Q: What does r²SCAN give for RuRhNi2Cu8 (I4/mmm)?
A: The D(E) averaged from about 0.4 eV below to about 0.4 eV above EF is 0.699 states/eV per atom, the DOS spin polarization near EF is -4.51 % and the max. atomic spin moment ms is 1.523 Bohr magnetons.

Task: estimate the GGA-PBEsol result for the neutral O interstitial in CrFe4Ir (F-43m, #216) (24-atom supercell) (remark: doubtful: the cells may differ in a second way, such as a distortion that only some of them made, so their differences needn't come from the stated change).
Answer: D(E) averaged from about 0.4 eV below to about 0.4 eV above EF 1.178 states/eV per atom, DOS spin polarization near EF -0.44 %, total magnetization of the cell 2.744 Bohr magnetons and max. atomic spin moment ms 1.396 Bohr magnetons

Q: What does r²SCAN give for Ti2MnPt2CuAl2 (P-4m2, #115)?
A: The D(E) averaged from about 0.4 eV below to about 0.4 eV above EF is 0.371 states/eV per atom.

Task: estimate the DFT-LDA result for Ti2AlN (P63/mmc).
Answer: D(E) averaged from about 0.4 eV below to about 0.4 eV above EF 0.449 states/eV per atom

Q: What does HSE give for a neutral Ni-on-Ge antisite (4-fold site) in Ba2Pt4NiGe3 (P-4m2) (30-atom cell)?
A: The D(E) averaged from about 0.4 eV below to about 0.4 eV above EF is 0.467 states/eV per atom.

Q: What does HSE give for Si substituting for Ge in TiNi3Ge2 (P63/mmc) (1 in 12)?
A: The D(E) averaged from about 0.4 eV below to about 0.4 eV above EF is 0.485 states/eV per atom.

Q: What does LDA (VWN) give for a Zn substitutional on Ga (10-fold site) in CaAg6Ga4 (P-6m2, #187) (25% Zn-doped)?
A: The D(E) averaged from about 0.4 eV below to about 0.4 eV above EF is 0.359 states/eV per atom.

Task: estimate the HSE result for a Pt substitutional on Al (site 3 of 3) in WAl5 (P6322, #182) (1 out of 30).
Answer: D(E) averaged from about 0.4 eV below to about 0.4 eV above EF 0.159 states/eV per atom

Task: estimate the HSE12s result for Zr3CN (Imm2).
Answer: D(E) averaged from about 0.4 eV below to about 0.4 eV above EF 0.326 states/eV per atom and mixing energy relative to Zr3N2 and Zr3C2 in the Immm structure -27.70 meV/atom

Task: estimate the HSE12s result for ZrTi5Co4Si6 (Amm2).
Answer: D(E) averaged from about 0.4 eV below to about 0.4 eV above EF 0.483 states/eV per atom and mixing energy relative to Zr3Co2Si3 and Ti3Co2Si3 in the Cmcm structure 15.06 meV/atom

Task: estimate the vdW-DF-C09 result for a Zn substitutional on Cu in Sc3Cu3SiGe2 (P31m, #157) (1 out of 9).
Answer: D(E) averaged from about 0.4 eV below to about 0.4 eV above EF 0.279 states/eV per atom

Q: What does BEEF-vdW give for a Cl substitutional on O (site 1 of 2) in Cu4O3 (I41/amd, #141) (1 out of 12)?
A: The D(E) averaged from about 0.4 eV below to about 0.4 eV above EF is 0.461 states/eV per atom, the DOS spin polarization near EF is -5.01 %, the total magnetization of the cell is 3.579 Bohr magnetons and the max. atomic spin moment ms is 0.278 Bohr magnetons.

Task: estimate the GGA-PBEsol result for La2SnGe2 (P4/mbm, #127).
Answer: D(E) averaged from about 0.4 eV below to about 0.4 eV above EF 0.461 states/eV per atom

Task: estimate the r²SCAN+rVV10 result for a Fe substitutional on Ru in YRu4P2 (P42/mnm, #136) (1 out of 16).
Answer: D(E) averaged from about 0.4 eV below to about 0.4 eV above EF 0.694 states/eV per atom, DOS spin polarization near EF 0.31 %, total magnetization of the cell 3.67 Bohr magnetons and max. atomic spin moment ms 2.847 Bohr magnetons

Task: estimate the GGA-PBEsol result for an Y substitutional on Ca in Ca2CuO3 (Immm, #71) (25% Y-doped).
Answer: D(E) averaged from about 0.4 eV below to about 0.4 eV above EF 0.234 states/eV per atom

Q: What does v2-sregTM give for a S substitutional on Te (next to 1 Ti and 2 Zr) in ZrTiTe4 (P2/m, #10) (1 out of 16)?
A: The D(E) averaged from about 0.4 eV below to about 0.4 eV above EF is 0.415 states/eV per atom.